Simulation summary

Crystal	Symmetry	Method	Result
monoclinic TiVO₄	C2/m, No. 12	DFT (LDA)	net magnetic moment 0.17 μB per atom
Hf5Pt3	P4/mmm	BEEF-vdW	formation energy -0.78 eV per atom